DFT (r2SCAN) predicts that CsCuSe$_{4}$ (space group P2$_{1}$2$_{1}$2$_{1}$) has an ε$_{elec}$ from r2SCAN of 6.66.
DFT (r2SCAN) predicts that Ca$_{2}$CdSe$_{3}$ (space group C2/c) has an ε$_{elec}$ from r2SCAN of 6.28.
DFT (r2SCAN) gives Cd3Te2S (space group P3m1) an ε$_{elec}$ from r2SCAN of 7.12.
DFT (r2SCAN) gives CaAg$_{2}$O$_{4}$ (space group I4$_{1}$/a) an ε$_{elec}$ from r2SCAN of 7.41.